Computed values

We ran DFT (LDA) on monoclinic PtPdNi<sub>2</sub>Si<sub>2</sub>Ge<sub>2</sub> [Pm] (remark: doubtful: it includes the strain energy of another functional's geometry) and found that its alloy formation enthalpy from the Pm parent compounds PtPdNi<sub>2</sub>Ge<sub>4</sub> and PtPdNi<sub>2</sub>Si<sub>4</sub> is 9.705 meV per atom.